Simulation summary

Within DFT-HSE06, O_i in a-InGaZnO$_{4}$ (mean over 3 sites with 2 In + 1 Ga around the defect's anion) (remark: a learned potential made the glass; not checked against measurements; it may sooner change its charge at some sites; a lower hop is often missed) is found to have a lowest single-hop barrier (charge -2, the spare oxide ion moves on) of 0.99 eV.